Simulation summary

Formula & Space group & Case & Functional & VBM depth below vacuum [eV] \\
\hline
ferric bromide & R-3, No. 148 & isolated sheet, 2-layer slab & HSE & 7.48 \\
lead(II) bromide & Cmce, No. 64 & isolated sheet, 3-layer slab & DFT-LDA & 6.90 \\
gallium(III) arsenide & - & (110)-oriented film, around 8 angstroms thick, outermost arsenic swapped out for antimony & revPBE & 3.97 \\
GaAl4P5 & Imm2 & (100) surface, 7.7 Å film & HSE06@PBE & 6.17 \\